DFT results

rMS-RPBEl run on BaPt₂Au₃ (space group #191), neutral Pt vacancy defect (Vac_{Pt}), 36 atoms/cell finished: density of electronic states g(E) within roughly 0.4 eV on either side of the Fermi level = 0.421 states/eV per atom
HISS run on Pt₅Al (space group #65), Ni substituting for Pt (Ni_{Pt}) (site 1 of 3), site fraction 1/30 finished: density of electronic states g(E) within roughly 0.4 eV on either side of the Fermi level = 0.411 states/eV per atom, electron spin polarization in an energy window around E_F = -0.82 %, total magnetic moment per cell = 6.19 μ_B, largest single-site spin moment (m_max) = 0.952 μ_B